Compound, Case, Method, Remark, Impurity segregation energy with respect to the substitutional position in bulk Si (negative = attractive) [eV]
Cu substituting for Si at the Σ19 (331)[1-10] symmetric tilt grain boundary in diamond-cubic Si, "substituting for Si 1.2 Å from the boundary plane, charge 0, one solute atom per 0.97 nm²", r²SCAN, not checked against measurements, -0.24